Simulation summary

SiCO4 [P2], under biaxial strain of +3% in the (001) plane by GGA-PBEsol -> wavenumber of the lowest-lying optical phonon at the Brillouin zone centre (negative if imaginary) 89.67 cm^-1